Within hybrid DFT (HSE06), Sb$_{2}$TeSe$_{2}$ in R$\bar{3}$m, #166 is found to have a computed E$_{g}$^dir of 0.76 eV. NaBa$_{2}$CoN$_{2}$ in P4$_{2}$/mnm, #136 was studied in hybrid DFT (HSE06), where its computed E$_{g}$^dir equals 0.99 eV. Within hybrid DFT (HSE06), CsMg$_{3}$GeSb in P4/nmm, #129 is found to have a computed E$_{g}$^dir of 1.01 eV and a density of 3.84 g/cm³. Within hybrid DFT (HSE06), CuIn$_{3}$Se$_{5}$ in P1, #1 is found to have a computed E$_{g}$^dir of 1.19 eV. half-Heusler ZrPdSn was studied in DFT (r2SCAN), where its computed E$_{g}$^dir equals 1.26 eV. BeB2O4 in I-42d was studied in DFT (r2SCAN), where its computed E$_{g}$^dir equals 8.70 eV. MgGa(CN$_{2}$)$_{2}$(OH) in P1, #1 was studied in r2SCANh, where its computed E$_{g}$^dir equals 4.20 eV, its computed E$_{g}$ (with SOC) equals 4.08 eV, its density equals 3.04 g/cm³ and its E$_{hull}$ (compound itself excluded from the hull) equals 138 meV/atom. Within hybrid DFT (HSE06), Ga$_{2}$Al$_{3}$Ge$_{10}$P$_{5}$ in Pmm2, #25 is found to have a computed E$_{g}$^dir of 1.01 eV. Within hybrid DFT (HSE06), (S$_{2}$)(AsCl$_{3}$) in P$\bar{1}$, #2 is found to have a computed E$_{g}$^dir of 1.37 eV. Within hybrid DFT (HSE06), CuBe$_{3}$AlO$_{5}$ in P6$_{3}$mc, #186 is found to have a computed E$_{g}$^dir of 3.78 eV. Within r2SCAN+rVV10, TlCu$_{3}$In$_{6}$SiTe$_{13}$ in P1, #1 is found to have a computed E$_{g}$^dir of 1.05 eV. SrSnSeS$_{2}$ in Pnma, #62 was studied in HSE06+D3, where its computed E$_{g}$^dir equals 1.47 eV, its computed E$_{g}$ (with SOC) equals 1.40 eV, its density equals 5.12 g/cm³ and its E$_{hull}$ (compound itself excluded from the hull) equals 11 meV/atom.